Simulation summary

r2SCAN run on RbAu4In6 [P-6m2, #187] finished: reflectance (450 nm) = 70 %, reflectance (550 nm) = 69 %, reflectance (633 nm) = 73 %, reflectance (650 nm) = 73 %
r2SCAN run on La3Au2Zn9 [Immm] finished: reflectance (450 nm) = 63 %, reflectance (550 nm) = 63 %, reflectance (633 nm) = 65 %, reflectance (650 nm) = 65 %
r2SCAN run on Mg2Rh3Ga [Cmmm] finished: reflectance (450 nm) = 50 %, reflectance (550 nm) = 52 %, reflectance (633 nm) = 53 %, reflectance (650 nm) = 53 %
r2SCAN run on La4Rh2Ag5 [P2/m] finished: reflectance (450 nm) = 47 %, reflectance (550 nm) = 51 %, reflectance (633 nm) = 55 %, reflectance (650 nm) = 56 %